Simulation summary

r2SCAN+U shifted to the HSE06 gap gives MnLaSrSbO<sub>6</sub> [No. 7] a direct-transition absorption onset at α = 1 × 10⁴ cm⁻¹ of 3.93 eV, a theoretical energy difference ΔE (absorption onset minus band gap) of 0.56 eV, a direct-transition absorption onset at α = 10 × 10⁴ cm⁻¹ of 4.53 eV, an absorption coefficient at 589 nm from direct transitions of 0.00 per μm and an ideal solar conversion efficiency of a 0.5 micron thick PV cell without phonon-assisted absorption of 0.4 %.
DFT-r2SCAN predicts that Th7Ni3 [P63mc] has a CIELAB lightness L* of 88, an a* (CIELAB colour) of 0.00, a b* (CIELAB color) of 4 and a CIELAB chroma C* of 4.
r2SCAN+rVV10 predicts that BaCa2SnBr8 [P2/m] has a barium 5p occupation number per atom of 6.0, an occupied Ba 5p band centre relative to the VBM of -11.99 eV, a tin 5s occupation number per atom of 2.0, an occupied Sn 5s band centre relative to the VBM of -4.83 eV, a tin 5p occupation number per atom of 1.4 and a bromine 4p occupation number per atom of 5.7.
DFT-r2SCAN gives Hf2ZrRh3 [P-3m1] a Hf-site V<sub>zz</sub> of 4.78 ×10²¹ V/m², an EFG asymmetry parameter η at the Hf site of 0.00, a magnitude of C<sub>Q</sub>(Hf) of 389 MHz, a highest nuclear quadrupole resonance frequency of hafnium of 83.4 MHz, a Zr-site V<sub>zz</sub> of -3.07 ×10²¹ V/m² and an EFG asymmetry parameter η at the Zr site of 0.00.
DFT-r2SCAN gives Sr2LaAl2O7 [I4/mmm] an average QTAIM charge of Sr of 1.58 e, an average QTAIM charge of La of 2.16 e, an average QTAIM charge of Al of 2.59 e and an average QTAIM charge of O of -1.50 e.
DFT-r2SCAN gives erbium trihydroxide (Er(OH)3) [#176] an electron band mass of 0.58 m₀.
DFT-r2SCAN gives BiSnTi<sub>4</sub>N<sub>2</sub> [No. 187] a real permittivity ε′ at 633 nm of -3.0 and an Im(ε) at 633 nm of 18.
r2SCAN+rVV10 predicts that K3PmTb2Te6 [C2/m] has a splitting of the top two valence bands of 0.00 eV.
r2SCAN+U gives CaMo(BO3)2 [C2/c] a stiffness matrix element C<sub>11</sub> of 152 GPa, a stiffness matrix element C<sub>12</sub> of 130 GPa, a stiffness matrix element C<sub>13</sub> of 95.1 GPa, a stiffness matrix element C<sub>22</sub> of 242 GPa, a stiffness matrix element C<sub>23</sub> of 69.3 GPa and a stiffness matrix element C<sub>33</sub> of 181 GPa.
r2SCAN+rVV10 shifted to the HSE06 gap predicts that Ac<sub>3</sub>NdCs<sub>4</sub>S<sub>8</sub> [No. 166] (remark: 4f levels left out) has a direct-transition absorption onset at α = 1 × 10⁴ cm⁻¹ of 3.49 eV, a theoretical energy difference ΔE (absorption onset minus band gap) of 0.09 eV, a direct-transition absorption onset at α = 10 × 10⁴ cm⁻¹ of 3.79 eV, an absorption coefficient at 589 nm from direct transitions of 0.00 per μm and an ideal solar conversion efficiency of a 0.5 micron thick PV cell without phonon-assisted absorption of 1.3 %.
DFT-r2SCAN gives perovskite-type Rh<sub>3</sub>CeB an average QTAIM charge of Ce of 1.55 e, an average QTAIM charge of Rh of -0.49 e and an average QTAIM charge of B of -0.08 e.
r2SCAN+rVV10 gives Ag<sub>2</sub>RbFrTe<sub>2</sub> [No. 164] an electron band mass of 0.12 m₀.
r2SCAN+rVV10 gives ThCuKSe<sub>3</sub> [No. 63] a minimum Cu–Se interatomic distance of 2.44 Å, a minimum Th–Se interatomic distance of 2.89 Å and a minimum K–Se interatomic distance of 3.28 Å.
DFT-r2SCAN gives SiTe<sub>2</sub> [No. 122] an E<sub>g</sub> (r2SCAN, no SOC) of 1.20 eV.
r2SCAN+rVV10 gives Cs<sub>2</sub>PoI<sub>4</sub> [No. 139] a cesium 5p occupation number per atom of 6.0, an occupied Cs 5p band centre relative to the VBM of -7.95 eV, a polonium 6p occupation number per atom of 3.7, an occupied Po 6p band centre relative to the VBM of -2.22 eV, an iodine 5p occupation number per atom of 5.5 and an occupied I 5p band centre relative to the VBM of -1.85 eV.
r2SCAN+rVV10 predicts that ordered InSb<sub>0.5</sub>P<sub>0.5</sub> [No. 8] has an electron band mass of 0.04 m₀.
DFT-r2SCAN predicts that Ag<sub>7</sub>Ge [No. 225] has an unscreened Drude plasma frequency ħω_p of 6.69 eV, a localized surface plasmon resonance quality factor −ε<sub>1</sub>/ε<sub>2</sub> at 633 nm of 2.2, an α<sub>s</sub> (opaque sample) of 19 %, a luminous transmittance T<sub>lum</sub> for a 10 nm thin film of 35 % and an interband ε<sub>2</sub> averaged over 800–2500 nm of 50.
DFT-HSE06 gives MgNiSiO4 [Pnma] a theoretical energy band gap of 5.3 eV.
DFT-r2SCAN gives Zn<sub>2</sub>BaF<sub>7</sub> [No. 65] a ΔE<sub>f</sub> of -2.8 eV per atom.
DFT-r2SCAN predicts that InAu<sub>4</sub>GeSb<sub>2</sub> [No. 69] has a ΔE<sub>f</sub> of 0.0 eV per atom.
DFT-r2SCAN predicts that Ti2TaNi9 [P4/mmm] has a Ti-site V<sub>zz</sub> of -0.15 ×10²¹ V/m², an EFG asymmetry parameter η at the Ti site of 0.00, a magnitude of C<sub>Q</sub>(Ti) of 0.912 MHz, a highest nuclear quadrupole resonance frequency of titanium of 0.195 MHz, a Ta-site V<sub>zz</sub> of 3.05 ×10²¹ V/m² and an EFG asymmetry parameter η at the Ta site of 0.00.
DFT-r2SCAN gives GaNi<sub>2</sub>La<sub>4</sub>Ge<sub>4</sub> [No. 12] a CIELAB lightness L* of 76, an a* (CIELAB colour) of 1, a b* (CIELAB color) of 2 and a CIELAB chroma C* of 2.
DFT-r2SCAN gives ZrMnC [P-62m] an unscreened Drude plasma frequency ħω_p of 2.57 eV, a smallest eigenvalue of the unscreened plasma frequency tensor of 1.87 eV, a lowest volume plasmon energy E<sub>p</sub> of 19.74 eV, an α<sub>s</sub> (opaque sample) of 48 %, a luminous transmittance T<sub>lum</sub> for a 10 nm thin film of 20 % and a hyperbolic bandwidth of 0.00 eV.
r2SCAN+U gives RhFeBa<sub>3</sub>O<sub>6</sub> [No. 167] a ΔE<sub>f</sub> of -2.3 eV per atom.
r2SCAN+rVV10 predicts that Cs<sub>2</sub>SiBrCl<sub>5</sub> [No. 107] has a theoretical energy band gap of 3.2 eV.
r2SCAN+rVV10 gives MgK<sub>3</sub>Cl<sub>5</sub> [No. 140] an ab-plane hole mass of 4.4 m₀ and a hole effective mass along the c axis of 4.0 m₀.
r2SCAN+U predicts that Ti<sub>2</sub>FeMnO<sub>6</sub> [No. 1] has a mean combined spin moment of each Mn atom and the polarization it induces of 5 Bohr magnetons and a mean combined spin moment of each Fe atom and the polarization it induces of 4 Bohr magnetons.
DFT-r2SCAN gives Sc2TiPt2In3 [Amm2] an imaginary dielectric function ε<sub>2</sub> (interband only) at 3 eV of 13 and an imaginary dielectric function ε<sub>2</sub> (interband only) at 5 eV of 9.4.
DFT-r2SCAN gives ScInO3 [Pnma] an electron m* (∥ c) of 0.42 m₀, an effective electron mass in the a direction of 0.44 m₀ and an electron effective mass along the b axis of 0.49 m₀.
r2SCAN+rVV10 shifted to the HSE06 gap predicts that RbAg2NbBr8 [P-1] has a 589 nm refractive index for polarization 28° off the c-axis of 2.07, a n(589 nm) at 53° from the a axis of 2.30 and a n(589 nm) at 39° from the a axis of 2.85.
DFT-r2SCAN predicts that SrAg2GaGe [I4mm] has a worst-axis ρ<sub>0λ</sub> of 17.6 ×10⁻¹⁶ Ω m².
r2SCAN+rVV10 gives NH<sub>4</sub>TlCl<sub>4</sub> [No. 88] a hydrogen 1s occupation number per atom of 0.5, an occupied H 1s band centre relative to the VBM of -6.93 eV, a chlorine 3p occupation number per atom of 5.4 and an occupied Cl 3p band centre relative to the VBM of -0.93 eV.